Q: What does PBEsol give for the band of the O-H stretch of weakly hydrogen-bonded OH bonded to two Al (2 modes per cell) at the reacting site after the step O-H* + O-MoF5* → (O)2MoF4* + HF (earlier: MoF6 binds at O-H and loses F as HF) on hydroxylated α-Al$_{2}$O$_{3}$(0001) surface with 15.3 bridging OH groups per nm² (1.4 nm² surface cell) (remark: the product may have lower forms)?
A: The bond length averaged over the stretching bonds is 0.973 angstrom.

Q: What does rev-vdW-DF2 give for the band of the O-H stretch of hydrogen-bonded OH bonded to Si (one mode per cell) at the reacting site after the step O-H* + O-SiCl3* → (O)2SiCl2* + HCl (earlier: SiCl4 binds at O-H and loses Cl as HCl) on amorphous SiO2 with 4.1 OH per nm² (1.5 nm² cell) (remark: one small patch, and a learned potential made the glass; the product may have lower forms)?
A: The bond length averaged over the stretching bonds is 0.978 angstrom.

Task: estimate the PBEsol result for the band of the antisymmetric Si-H stretch of SiH2 bonded to C and Ge (one mode per cell) at the reacting site after the step SiH3CH3(g) → SiH2CH3* + H* (at neighbouring atoms of two dimers in one row (bare Ge and bare Ge)) on bare Si(001)-2×1 (2.4 nm² surface cell) (remark: the product may have lower forms).
Answer: bond length averaged over the stretching bonds 1.499 angstrom

Q: What does rev-vdW-DF2 give for the band of the antisymmetric N-H stretch of weakly hydrogen-bonded NH2 bonded to Si (one mode per cell) at the reacting site after the step N-H* + HfCp(NMe2)3 → N-Hf(C5H5)(NMe2)2* + HNMe2 on β-Si$_{3}$N$_{4}$(0001) functionalized with NH$_{2}$ at 6.0/nm² and NH at 6.0/nm² (1.5 nm² surface cell) (remark: the product may have lower forms)?
A: The bond length averaged over the stretching bonds is 1.021 angstrom.

Q: What does rev-vdW-DF2 give for the band of the antisymmetric N-C stretch of CH3 bonded to N (mixed with the rock of CH3 bonded to N; skeletal bend at Si bonded to two C, N and O; one mode per cell) at the reacting site after the step O-H* + SiMe2(NMe2)2 → O-SiMe2(NMe2)* + HNMe2 on hydroxylated monoclinic HfO$_{2}$(-111) with terminal and bridging OH densities of 2.3 and 2.3 nm⁻² respectively (1.3 nm² surface cell) (remark: the product may have lower forms)?
A: The bond length averaged over the stretching bonds is 1.491 angstrom.

Task: estimate the rev-vdW-DF2 result for the band of the O-H stretch of hydrogen-bonded OH bonded to In and Zn (one mode per cell) on amorphous InGaZnO$_{4}$ surface carrying 6.9 × 10¹⁴ OH/cm² (1.2 nm² surface cell) (remark: one small patch, and a learned potential made the glass).
Answer: bond length averaged over the stretching bonds 0.983 angstrom

Q: What does PBEsol give for the band of the O-H stretch of OH bonded to Ga (one mode per cell) at the reacting site after the step H2O(g) → OH* + H* (at an adatom and the nearest rest atom (bare Ga and bare Ga)) on clean GaN(0001)-2×2 with Ga adatoms (1.0 nm² surface cell) (remark: the product may have lower forms)?
A: The bond length averaged over the stretching bonds is 0.976 angstrom.

Q: What does rev-vdW-DF2 give for the band of the symmetric Ru-C stretch of CH3 bonded to three Ru (mixed with the skeletal bend at Ru bonded to C and 9 Ru; one mode per cell) at the reacting site before the step Me* + H* → CH4 (earlier: CH4 dissociates at a bond to H) on clean Ru(0001) surface (1.0 nm² surface cell)?
A: The bond length averaged over the stretching bonds is 2.284 angstrom.

Q: What does r2SCAN+rVV10 give for the band of the symmetric As-H stretch of AsH2 bonded to Si (one mode per cell) at the reacting site after the step AsH3(g) → AsH2* + H* (at the two atoms of one dimer (bare Si and bare Si)) on clean Si0.5Ge0.5(001)-2×1 (2.5 nm² cell) (remark: the product may have lower forms)?
A: The bond length averaged over the stretching bonds is 1.526 angstrom and the Cartesian harmonic force constant k coupling the two atoms along their bond is 16.3 eV/Å².